Formula & Case & Theory & Remark & Result \\
\hline
amorphous HfO$_2$ with an areal OH density of 6.7 groups/nm² & reaction O-H* + O-Hf(C5H5)(NMe2)2* → (O)2Hf(C5H5)(NMe2)* + HNMe2 (later ligand exchange; following O-H* + HfCp(NMe2)3 → O-Hf(C5H5)(NMe2)2* + HNMe2; the grafted Hf is bonded to one O and one OH of the surface), 1.19 nm² cell & r2SCAN+rVV10 & not checked against measurements; includes a rearrangement after desorption; one patch of a glass that a learned potential made & product desorption energy -0.27 eV \\
normal spinel Al$_2$MgO$_4$ & point defect C$_{O}$ & DD-RSH-CAM & the host's gap may be too wide & (2-/-) defect level above the top of the valence band 6.73 eV; (2-/-) defect level below the bottom of the conduction band 2.50 eV \\